Calculated properties

Cs2HfI4Br2 in C2/m, gap: G0W0
functional: the Bethe-Salpeter equation (on r2SCAN's bands)
binding energy of the lowest singlet exciton by the Bethe-Salpeter equation: 0.904 eV
height of the first bright exciton above the lowest singlet: 204 meV
separation of the lowest singlet from the first that isn't dark: 204 meV
total oscillator strength of the first bright exciton: 0.45 per nm³
best-polarised oscillator strength of the first bright exciton: 1.3 per nm³
height of the lowest singlet exciton above the lowest triplet: 217.8 meV